RhSnIrO₆ [P4₂nm], 119Sn Mössbauer spectroscopy
functional: r²SCAN
Sn isomer shift relative to CaSnO₃ or SnO₂: 0.27 mm/s
Sn quadrupole splitting: -0.69 mm/s
electric field gradient V_zz at Sn: 8.13 ×10²¹ V/m²
EFG asymmetry (Sn): 0.36

Mg2SnSiN4 [I-42m], 119Sn Mössbauer spectrum
functional: r²SCAN
Sn isomer shift relative to CaSnO₃ or SnO₂: 0.98 mm/s
Sn quadrupole splitting: -0.85 mm/s
electric field gradient V_zz at Sn: 10.2 ×10²¹ V/m²
EFG asymmetry (Sn): 0.00

LiHoPtSn [F-43m], 119Sn Mössbauer spectrum
functional: r²SCAN
Sn isomer shift relative to CaSnO₃ or SnO₂: 1.48 mm/s
Sn quadrupole splitting: 0.00 mm/s

Sc₆CoSn₂ [P6̄2m], 119Sn Mössbauer spectroscopy
functional: r²SCAN
Sn isomer shift relative to CaSnO₃ or SnO₂: 1.82 mm/s
Sn quadrupole splitting: -1.41 mm/s
electric field gradient V_zz at Sn: 17.0 ×10²¹ V/m²
EFG asymmetry (Sn): 0.00

Sc₂Ru₃Sn [P3̄m1], 119Sn Mössbauer spectroscopy
functional: r²SCAN
Sn isomer shift relative to CaSnO₃ or SnO₂: 1.27 mm/s
Sn quadrupole splitting: 0.35 mm/s
electric field gradient V_zz at Sn: -4.17 ×10²¹ V/m²
EFG asymmetry (Sn): 0.00

Y₃SnB [Pm3̄m], 119Sn Mössbauer spectroscopy
functional: r²SCAN
Sn isomer shift relative to CaSnO₃ or SnO₂: 1.68 mm/s
Sn quadrupole splitting: 0.00 mm/s

Na₂SnSiS₄ [Pmn2₁], 119Sn Mössbauer spectroscopy
functional: r2SCAN+rVV10
Sn isomer shift relative to CaSnO₃ or SnO₂: 3.30 mm/s
Sn quadrupole splitting: 1.87 mm/s
electric field gradient V_zz at Sn: -21.9 ×10²¹ V/m²
EFG asymmetry (Sn): 0.41

rock-salt tin monophosphide, 119Sn Mössbauer spectroscopy
functional: r²SCAN
Sn isomer shift relative to CaSnO₃ or SnO₂: 2.42 mm/s
Sn quadrupole splitting: 0.00 mm/s